First-principles data

r²SCAN run on SrZrTeO6 in P312 finished: Sr RMS displacement per axis at 298 K = 0.092 angstrom, Zr RMS displacement per axis at 298 K = 0.081 angstrom, Te RMS displacement per axis at 298 K = 0.070 angstrom, O RMS displacement per axis at 298 K = 0.094 angstrom
r²SCAN run on Nd2TiO5 in Pnma, T = 300 K finished: cubic anharmonic force as a percentage of the harmonic force at classical thermal displacements = 14, 4ph percentage of the scattering rate of heat-carrying modes = 4, wave-like tunneling share of κ_L in percent = 9